Simulation summary

When full-Heusler Ni2ZrSn is calculated with DFT (r2SCAN), the bulk modulus is 162 GPa. When VRh6Zn5 (Cmmm, No. 65) is calculated with DFT (r2SCAN), the net magnetic moment μ is 0.00 μ_B/atom. When ordered BeGe0.5Si0.5N2 (Pmn21, No. 31) is calculated with DFT (r2SCAN), the bulk modulus is 227 GPa. We ran DFT (r2SCAN) on a (001)-oriented surface of Ca2As (I4/mmm, No. 139) and found that its surface energy is 0.66 J m-2. When MgReCN (P63mc, No. 186) is calculated with a fit to the RPA's screening (on r2SCAN's bands), the screening parameter is 1.49 Å⁻¹. We ran DFT (r2SCAN) on K4Ba10CuNb15O50 (P2/m, No. 10) and found that its calculated band gap is 0.92 eV. We ran DFT (r2SCAN) on a (20-1)-oriented surface of Mg4BeGa4 (C2/m, No. 12) and found that its electron work function is 3.57 eV. When a (0001)-oriented surface of Na4Ta3B8 (P-3m1, No. 164) is calculated with DFT (r2SCAN), the surface energy is 0.23 J m-2. When Ru2PtZn6 (I4/mmm, No. 139) is calculated with DFT (r2SCAN) (remark: the magnetic order is undecided), the highest magnetic moment on any atom is 0.33 Bohr magnetons, the net magnetization is 0.07 T, the absolute value of the spin polarization at EF is 14 % and the magnetic energy difference ΔE = E_other − EFM (lowest-energy other order) is 1 meV per magnetic atom. We ran r2SCAN+rVV10 on LiDyO2 (Pnma, No. 62) and found that its ρ_calc is 6.81 g/cm^3 and its energy relative to competing phases is -11 meV per atom. When Sb32O47Se (P1, No. 1) is calculated with r2SCANh, the atomic volume is 17.7 Å³/atom. When Zn3Al2S6 (C2) is calculated with DFT (r2SCAN), the net magnetic moment μ is 0.00 μ_B/atom.